DFT results

Task: estimate the PBEsol result for Zn substituting for Ti at the (131) twin boundary in C54 TiSi2 (1.37 solute atoms per nm², with a the shortest axis and c the longest) (remark: not checked against measurements).
Answer: most-stable-site segregation energy, bulk TiSi2 same-site reference, negative when bound -0.67 eV